DFT results

crystal & system & theory & remark & thermodynamic charge-state transition energy (+1/0) measured from the valence band top of 4H-SiC [eV] & thermodynamic charge-state transition energy (0/-1) measured from the valence band top of 4H-SiC [eV] \\
\hline
Al on Si's site with added H near the interface of nitrided SiO2 on the polar faces of 4H-SiC & 4H-SiC (0001) Si-face/SiO$_2$ after nitridation, interface 1, 5.8 Å into the 4H-SiC & TASK & one site in one model; one charge is only metastable; the same calculation in HSE06 missed its lab check & -0.24 & 3.26 \\